Simulation summary

Cd2(CN2)F2 [C2/m] by DFT (r2SCAN) => distance to the next valence band 0.93 eV
BaBiO2I [Cmcm, #63] by DFT (r2SCAN) => distance to the next valence band 0.39 eV
CsSrAsBr6 [P312, #149] by r2SCAN+rVV10 => distance to the next valence band 0.38 eV
Li3TeS3Br [R3m, #160] by DFT (r2SCAN) => distance to the next valence band 0.35 eV
As2Te2Se [R-3m, #166] by r2SCAN+rVV10 => distance to the next valence band 0.41 eV
Cs2SbHCl6 [Cm, #8] by r2SCAN+rVV10 => distance to the next valence band 1.26 eV
Ba6Sb2AsN [P2_1/c, #14] by r2SCAN+rVV10 => distance to the next valence band 0.00 eV
Na3LiAg4F8 [C2/m, #12] by DFT (r2SCAN) => distance to the next valence band 0.00 eV
CsLiThBr6 [P-31c, #163] by r2SCAN+rVV10 => distance to the next valence band 0.00 eV
RbK3Te2 [P-4m2] by r2SCAN+rVV10 => distance to the next valence band 0.00 eV
KAgB2Cl8 [R-3, #148] by DFT (r2SCAN) => distance to the next valence band 0.05 eV
garnet-type Na3Li3Sc2F12 by DFT (r2SCAN) => distance to the next valence band 0.00 eV
K6Pb2O5 [P-1, #2] by DFT (r2SCAN) => distance to the next valence band 0.01 eV
beryllium telluride [P4_2/mnm, #136] by DFT (r2SCAN) => distance to the next valence band 0.00 eV
BaTa2O6 [Pbam] by DFT (r2SCAN) => distance to the next valence band 0.00 eV
copper indium diselenide [I-42m, #121] by r2SCAN+rVV10 => distance to the next valence band 0.49 eV
C19H19NO [Cc, #9] by r2SCAN+rVV10 => distance to the next valence band 0.02 eV
NaUO2(AsO4) [P-1] by DFT (r2SCAN) => distance to the next valence band 0.31 eV
Na4Tm3ScTe8 [R-3m, #166] by r2SCAN+rVV10 => distance to the next valence band 0.00 eV
Ca4Mg4Fe3H22 [P-43m, #215] by DFT (r2SCAN) => distance to the next valence band 0.00 eV
C8H10O4 [P-1, #2] by r2SCAN+rVV10 => distance to the next valence band 0.53 eV
Na2SrBiH [P4/mmm, #123] by r2SCAN+rVV10 => distance to the next valence band 0.00 eV
Zn3Te2Se [Cc] by r2SCAN+rVV10 => distance to the next valence band 0.00 eV
TlAsBr4 [C2/c, #15] by r2SCAN+rVV10 => distance to the next valence band 0.22 eV